| compound | system | method | remark | mean formation energy per adsorbate (11.2 per nm², against CH4(g), NH3(g) and H2(g)) [eV] |
|---|---|---|---|---|
| CN adlayer on the Al-terminated RuAl(100) surface | 1.07 nm² cell | RPBE//rev-vdW-DF2 | not checked against measurements; the surface itself rearranges; at best metastable in rev-vdW-DF2; may be far too high, as forms that rebuild the surface were set aside | 3.24 |